DFT results

With HSE06@PBE, we obtain for tetragonal HfO2 (100) (7.1 Å thick film) a valence band maximum below the vacuum level of 7.04 eV.
With LDA, we obtain for a sheet of orthorhombic PdS2 [Pbca] (3 layers) a valence band maximum below the vacuum level of 5.25 eV.
Calculations on the (110) facet of aluminum arsenide AlAs (16.1 Å thick film) with HSE06 yield a valence band maximum below the vacuum level of 5.82 eV. In the lab, AlAs (F-43m) shows an ionisation energy of 6 eV.
Calculations on a two-dimensional (2D) nanosheet of ordered GaSe0.25S0.75 [Cm] (number of layers: 2) with PBE+D3 (remark: doubtful) yield a valence band maximum below the vacuum level of 5.87 eV.